Computed values

r2SCAN + spin-orbit coupling gives conduction-band electrons in GeHg2O4 [No. 70] a Seebeck coefficient at 600 K (doping 1e+18 per cm³) of -488 μV/K, a Seebeck coefficient at 600 K (doping 1e+19 per cm³) of -292 μV/K and a Seebeck coefficient at 600 K (doping 1e+20 per cm³) of -119 μV/K.

r2SCAN + spin-orbit coupling gives conduction-band electrons in Ag3F3MoO3 [No. 146] a Seebeck coefficient at 600 K (doping 1e+18 per cm³) of -673 μV/K, a Seebeck coefficient at 600 K (doping 1e+19 per cm³) of -475 μV/K, a Seebeck coefficient at 600 K (doping 1e+20 per cm³) of -277 μV/K and a Seebeck coefficient at 600 K (doping 1e+21 per cm³) of -90 μV/K.